silicon (Si), pair made of substitutional tellurium and substitutional gold (Te_Si–Au_Si), charge +1, spin 1, about C3v symmetry, nucleus: Te with 3 Si at 2.57 Å and 1 Au at 2.74 Å, part of the defect, 2.74 Å from the atom with the most spin | PBEsol on HSE06 geometries (remark: the ground state is unsure; the isotropic part lacks core polarization; in a test radical the isotropic part was over 25% off the all-electron value) | isotropic ¹²⁵Te hyperfine coupling a: 46.9 MHz | axial ¹²⁵Te hyperfine coupling b (A∥ = a + 2b): 3.77 MHz